DFT results

| formula | space group | system | theory | remark | substitution energy E_sub [eV] |
|---|---|---|---|---|---|
| Ba5V5O14 | P-3m1 | As substituting for O (2-fold site), 1 in 14 | WC | doubtful: it includes the strain energy of another functional's geometry | 4.42 |
| Al₅Ag₂Sr | Immm | Ag-site Cd (CdAg), substitution level 1/8 | DFT-PBEsol | - | 0.69 |
| ordered In₀.₂Ga₀.₈N | Imm2 | N-site O (ON) (next to 2 Ga and 2 In), substitution level 1/15 | DFT-r2SCAN | - | -1.48 |
| NbW4Mo | C2/m | Ta substituting for W (next to 2 Mo, 1 Nb and 5 W), 1 in 24 | DFT-HSE06 | - | -0.29 |
| Mg2GeO4 | Fd-3m | Lu substituting for Mg, 1 in 8 | DFT-r2SCAN | - | 0.86 |
| Ag₃AuSc₂ | P4mm | Ag-site In (InAg) (next to 5 Ag and 5 Sc), substitution level 1/12 | DFT-HSE06 | - | -0.23 |
| AuLaS₂ | C2/m | La-site Sr (SrLa), substitution level 1/9 | DFT-HSE06 | doubtful: it includes the strain energy of another functional's geometry | 2.80 |
| BiSbOS₂ | Cmme | S-site Se (SeS) (4-fold site), substitution level 1/12 | MACE-MPA-0+D3(BJ) (machine-learned potential) | - | 0.11 |
| ordered Cd₀.₂₅Zn₀.₇₅S₀.₅Te₀.₅ | P3m1 | Te-site As (AsTe) (site 1 of 2), substitution level 1/8 | r2SCAN+D4 | - | 1.00 |
| rutile VO2 | P42/mnm | Ag substituting for V, 1 in 8 | DFT-HSE06 | doubtful: it includes the strain energy of another functional's geometry | 7.21 |
| Cu3AsSe4 | I-42m | Na substituting for Cu (site 2 of 2), 1 in 15 | BEEF-vdW | doubtful: it includes the strain energy of another functional's geometry | -0.95 |
| Sn₃CuPd₁₂ | P4/mmm | Sn-site Ge (GeSn) (site 1 of 2), substitution level 1/6 | r2SCAN+SOC | doubtful: it includes the strain energy of another functional's geometry | 0.39 |